DFT results

Crystal & Symmetry & Method & Remark & Formation energy from the elements [eV atom⁻¹] \\
\hline
AgSi₂Bi₂As & #9 & r2SCAN+rVV10 & doubtful: it includes the strain energy of another functional's geometry & 0.3 \\